r²SCAN predicts that RaBr₄ (P-1, no. 2) has an electron effective mass m* of 0.85 m0.
BEEF-vdW predicts that a two-dimensional crystal of γ-H₄NI (2-layer-thick film) has an electron effective mass m* of 0.43 m0.
HSE gives KRb2Tl3I6 (C2/m) an electron effective mass m* of 0.42 m0.
r²SCAN gives Ca₄Bi₄O₈IBr₃ (Cm, no. 8) an electron effective mass m* of 0.65 m0.
HISS predicts that a two-dimensional crystal of boron monoselenide (Fmm2, no. 42) (3-layer-thick film) (remark: doubtful) has an electron effective mass m* of 0.29 m0.
rVV10 predicts that a two-dimensional crystal of LiTlCl₄ (C2/m, no. 12) (2-layer-thick film) has an electron effective mass m* of 0.47 m0.
GLLB-SC predicts that a two-dimensional crystal of CaBiBS₄ (C2/m, no. 12) (1L) has an electron effective mass m* of 0.41 m0.
r²SCAN gives Ag₂HfS₂Te (C2/m, no. 12) an electron effective mass m* of 0.88 m0.
r²SCAN predicts that aluminum nitride (Fm-3m, no. 225) has an electron effective mass m* of 0.40 m0.
r²SCAN gives Lu₂S₂Te (Immm, no. 71) (remark: doubtful) an electron effective mass m* of 0.35 m0.
HISS+SOC gives ordered InP₀.₆Sb₀.₄ (C2, no. 5) an electron effective mass m* of 0.06 m0.
r²SCAN gives ordered Ta₁.₂₅Nb₀.₇₅O₃ (P1, no. 1) (remark: doubtful) an electron effective mass m* of 1.97 m0.
GGA-PBEsol predicts that NaAcPb₂SeS₃ (Imm2, no. 44) has an electron effective mass m* of 0.26 m0.
r²SCAN predicts that CsKTe₃ (Cmc2₁, no. 36) has an electron effective mass m* of 0.50 m0.
GGA-PBEsol gives ordered ZnSe₀.₄Te₀.₆ (Imm2, no. 44) an electron effective mass m* of 0.08 m0.
LDA predicts that NaAg2AsO4 (I-42m) has an electron effective mass m* of 0.26 m0.
GGA-PBEsol gives Li₂PbMnCl₆ (R-3, no. 148) an electron effective mass m* of 1.33 m0.
rVV10 predicts that CaSn2O3 (Pnma) has an electron effective mass m* of 0.59 m0.
r²SCAN predicts that Cd₂Si₂P₃As (C2, no. 5) has an electron effective mass m* of 0.34 m0.
MGGAC gives TlNO2 (P3121) an electron effective mass m* of 0.97 m0.
GGA-PBEsol predicts that RbBaHgBi (F-43m, no. 216) has an electron effective mass m* of 0.16 m0.
r²SCAN gives LuScCu₂O₂SeS (Imm2, no. 44) an electron effective mass m* of 1.62 m0.
r²SCAN+D3(BJ)-ATM gives a sheet of NaH3O2 (Pbca) (1 layer) an electron effective mass m* of 0.69 m0.
HISS+SOC predicts that AlSiTe (R-3m, no. 166) has an electron effective mass m* of 1.02 m0.
r²SCAN predicts that a two-dimensional crystal of In₂Al₂S₃Se has an electron effective mass m* of 0.79 m0.
r²SCAN predicts that Ba₂PbSc₄O₉ (R-3m, no. 166) has an electron effective mass m* of 0.57 m0.
r²SCAN predicts that Pb₃Sn₂S₃Se₂ (I4mm, no. 107) has an electron effective mass m* of 0.56 m0.
r²SCAN predicts that MgBeCd4Zn2Te8 (Cm) has an electron effective mass m* of 0.13 m0.
rev-vdW-DF2 predicts that Sn₄PtS₅Se₅ (Cm, no. 8) has an electron effective mass m* of 0.35 m0.
GGA-PBEsol gives Ga2Al3P4As (Imm2) (remark: doubtful) an electron effective mass m* of 0.37 m0.
HISS predicts that MgCd₃SeTe₃ (P3m1, no. 156) has an electron effective mass m* of 0.16 m0.
r²SCAN gives Cd₂SnSe₃S (P1, no. 1) an electron effective mass m* of 0.16 m0.